Simulation summary

Si2ON2 (disilicon dinitride oxide) (C2/c, No. 15); r2SCAN; total magnetic moment per atom: 0.00 μ_B/atom
CuSiZr (Pnma, No. 62); r2SCAN; total magnetic moment per atom: 0.00 μ_B/atom
HNbSbTe (R3m, No. 160); PBE; total magnetic moment per atom: 0.00 μ_B/atom
Cs2NaLuF6 (Fm-3m); r2SCAN; total magnetic moment per atom: 0.00 μ_B/atom
Ir4Y3Zn7 (Immm, No. 71); r2SCAN; total magnetic moment per atom: 0.00 μ_B/atom
Na2HgF4 (Pnma); r2SCAN; total magnetic moment per atom: 0.00 μ_B/atom
BiGaTeO6 (P-31c); HSE06; total magnetic moment per atom: 0.00 μ_B/atom
Au3Cs (I41/amd, No. 141); r2SCAN; total magnetic moment per atom: 0.00 μ_B/atom